Simulation summary

Formula & System & Functional & Remark & σ of the initial-state O 1s CLS over atoms [eV] & Lowest initial-state O 1s BE shift relative to the site average [eV] & Highest initial-state O 1s binding energy minus the mean for the same atoms [eV] \\
\hline
amorphous In-Zn oxide (In:Zn = 1:1) & 90 O atoms, defect-free, quenched sample 6 & r²SCAN & not checked against measurements; a learned potential made the glass & 0.29 & -0.81 & 0.50 \\
amorphous mixed oxide of indium, gallium and zinc in the atomic proportions 1:2:1 & 99 O atoms, defect-free, quenched sample 5 & r²SCAN & not checked against measurements; a learned potential made the glass & 0.39 & -0.92 & 1.03 \\